Calculated properties

rhombohedral lithium metaniobate (R3c, rhombohedral) by GLLB-SC → calculated direct band gap 6.048 eV [observed: smallest direct gap 4.0 eV (single crystal, 298 K, direct transition)]
CuPt-ordered InGaAs<sub>2</sub> (11-20) surface (R3m, rhombohedral), 8.3 Å film by PBEsol+D3 (remark: doubtful: it includes the strain energy of another functional's geometry) → specific surface energy 0.74 J/m2
ZrSnS<sub>4</sub> (P2/m, monoclinic) by hybrid DFT (HSE06) → calculated band gap E<sub>g</sub> 0.48 eV
Ga<sub>2</sub>SeS (P-3m1, trigonal) by HSE06@PBE → calculated band gap E<sub>g</sub> 1.99 eV
silver monochloride, thin film exposing the (001) face, about 11 Å thick by DFT (LDA) → EA 4.99 eV
Al<sub>2</sub>PAs (11-20) surface (P3m1, trigonal), 4.0 Å film by DFT-PBEsol (remark: doubtful: it includes the strain energy of another functional's geometry) → specific surface energy 0.70 J/m2
Mg<sub>2</sub>CaCl<sub>6</sub> (C2/m, monoclinic), 2D form, 1 layer by PBEsol+D3(BJ) → calculated band gap E<sub>g</sub> 5.49 eV
TiWN<sub>2</sub> (11-20) surface (P-6m2, hexagonal), 7.1 Å film by DFT-PBEsol → mean nearest-neighbor separation 2.066 angstrom, slab thickness d between the centres of the outermost atoms 5.575 angstrom, closest atom–atom distance 1.983 angstrom
HfSSe (P-3m1, trigonal), germanium on the hafnium site (GeHf) (next to 6 S), 1 in 8 by r2SCAN+D3(BJ) → unit-cell edge length a 3.665 angstrom, c 12.06 angstrom, mean dopant–neighbour distance over the 6 closest atoms 2.470 angstrom, per-atom volume change ΔV/V<sub>0</sub> -1.155 %
InGaAlAs<sub>3</sub> (11-20) surface (P3m1, trigonal), 6.2 Å film by PBE+D3(BJ) (remark: doubtful: it includes the strain energy of another functional's geometry) → specific surface energy 0.80 J/m2
NaSbSSe (R3m, rhombohedral), neutral interstitial hydrogen (H<sub>i</sub>), 28-atom cell by DFT-PBE → maximum host-atom displacement Δr<sub>max</sub> 0.666 angstrom
TiV<sub>4</sub>Si<sub>3</sub> (101) surface (I4/mcm, tetragonal), 8.5 Å film by DFT-PBE → specific surface energy 2.05 J/m2
Ga<sub>3</sub>Al<sub>2</sub>Sb<sub>5</sub> (R3m, rhombohedral) by DFT-PBE → volume 30.1 Å^3/atom
WMnCo2P2 (Pmn21) by DFT (r2SCAN) → magnetization M 0.75 Bohr magnetons per atom
Ta3NbO10 (Pm), neutral O vacancy (site 2 of 10), 28-atom cell by DFT-PBE → average outward displacement of the defect's nearest neighbors 0.072 angstrom, maximum host-atom displacement Δr<sub>max</sub> 0.287 angstrom
GeSSe, 2D form by DFT-PBEsol (remark: doubtful) → ionization potential 5.70 eV
Ba2AlTaO6 (P4/mmm), neutral O interstitial, 30-atom cell, from the pure elements by DFT-PBEsol (remark: doubtful: it includes the strain energy of another functional's geometry) → defect formation energy 1.70 eV
CuSeS (Pmn2<sub>1</sub>, orthorhombic) by DFT-PBE → enthalpy of formation -0.08 eV atom⁻¹
wurtzite AlP (P63mc), (11-20) surface, 5.8 Å film by PBE0@PBE → EA 3.93 eV
rock-salt niobium(IV) carbide (Fm-3m, cubic), silicon on the carbon site (SiC), 12.5% Si by DFT-PBEsol → unit-cell edge length a 4.541 angstrom, mean dopant–neighbour distance over the 6 closest atoms 2.427 angstrom, per-atom volume change ΔV/V<sub>0</sub> 6.440 %
α-quartz silicon(IV) oxide (0001) surface, 9.1 Å film by DFT-PBEsol → EA 4.66 eV [observed: SiO2 (phase not stated): electron affinity 0.9 eV]
In4Sb4SeSTe10 (P1) by PBEsol+D3(BJ) (remark: doubtful: it includes the strain energy of another functional's geometry) → excess enthalpy over a mechanical mixture of Cm In<sub>2</sub>Sb<sub>2</sub>SeTe<sub>5</sub> and Cm In<sub>2</sub>Sb<sub>2</sub>STe<sub>5</sub> 0.195 meV atom⁻¹
Fe2Pt3Ni (P2/m) by RPBE → magnetization M 1.31 Bohr magnetons per atom
VCrP<sub>2</sub>Se<sub>8</sub> (C2, monoclinic) by r2SCAN+rVV10 → maximum atom-resolved spin moment 2.913 μB
SnGe<sub>3</sub>C<sub>4</sub> (Pm, monoclinic), aluminum on the germanium site (AlGe) (site 1 of 3), 1 in 12 by PET-OMAD-S (machine-learned potential) → substitutional energy -0.56 eV
sodium metaniobate (R3c, rhombohedral) by MACE-MPA-0 (machine-learned potential) → bulk modulus 97 GPa [observed: NaNbO3 (Pbcm): bulk modulus 157.5 GPa (298 K)]
InBP<sub>2</sub> (11-20) surface (R3m, rhombohedral), 3.6 Å film by DFT-PBE → EA 4.06 eV
w-BN (P63mc), (11-20) surface, 5.1 Å film by HSE06@PBE → EA 2.03 eV [observed: BN (cubic, F-43m): electron affinity -0.3 eV]
CsAlSO (Imma, orthorhombic) by DFT-PBE → CBM effective mass 0.34 m₀
In<sub>3</sub>GaTeSe<sub>3</sub> (P3m1, trigonal), silicon on the indium site (SiIn) (next to 1 In and 3 Se), 16.7% Si by PBE+D3(BJ) (remark: doubtful) → total spin magnetic moment of the cell 0.184 μB, maximum atom-resolved spin moment 0.042 μB
strontium difluoride, thin film exposing the (111) face, about 10 Å thick, with H for the outermost F by revPBE+D3(BJ) → EA 0.75 eV
NiCuAl (Cm), (010) surface, 8.2 Å film by AM05 → work function φ 3.98 eV